Computed values

monoclinic Ag2ZnSiSTe3 [#8]
functional: HSE06
computed band gap: 0.97 eV

cubic ZrNbAl4 [#216], +0.5% biaxial strain in the (001) plane
functional: PBEsol+DMFT
largest lasting moment of a d shell in the paramagnet: 0.077 μB
largest instantaneous moment of a d shell: 1.748 μB
mass enhancement of the quasiparticles: 1.044